First-principles data

At the r²SCAN on HSE06 geometries level, the Ag_Si–Hᵢ pair in Si (charge -1, spin 1/2, about Cs symmetry, nucleus: Si with 4 Si at 2.35 to 2.36 Å, 3.8 Å from the atom with the most spin, mean of 2 alike, the lower in axial coupling's size of 2 such) (remark: not fully relaxed; the isotropic part lacks core polarization) shows a Fermi-contact hyperfine coupling a for silicon-29 of -14.2 MHz and an axial component b of the ²⁹Si hyperfine tensor (A∥ = a + 2b) of -2.09 MHz.
At the hybrid DFT (HSE06) level, B on Si's site next to O on C's site in 4H-SiC in P63mc (4H polytype, charge 0, spin 1/2, on the hexagonal site of C and the quasi-cubic site of Si, about Cs symmetry, nucleus: Si with 4 C at 1.88 to 1.92 Å, 2.63 Å from the atom with the most spin) (remark: the isotropic part lacks core polarization) shows a Fermi-contact hyperfine coupling a for silicon-29 of -10.2 MHz and an axial component b of the ²⁹Si hyperfine tensor (A∥ = a + 2b) of -2.47 MHz.
At the PBEsol on HSE06 geometries level, Y_Si in beta-N₄Si₃ in P6₃/m, no. 176 (charge -2, spin 1/2, about Cs symmetry, nucleus: Si with 4 N at 1.65 to 1.81 Å, 2.9 Å from the atom with the most spin, mean of 2 alike) (remark: this charge is never the stable one; the isotropic part lacks core polarization) shows a Fermi-contact hyperfine coupling a for silicon-29 of -12.0 MHz and an axial component b of the ²⁹Si hyperfine tensor (A∥ = a + 2b) of -11.4 MHz.